Computed values

With PBEsol+U, we obtain for fluorite TiO2 (space group No. 225) (remark: doubtful: it includes the strain energy of another functional's geometry) a ΔE relative to Pbcn of 210.4 meV atom⁻¹.

With RPA@r2SCAN, we obtain for c-ZrO2 a ΔE relative to Pbcn of 2.58 meV atom⁻¹.

Calculations on anatase-type SnO2 with r2SCAN yield a ΔE relative to Pbcn of 70.42 meV atom⁻¹.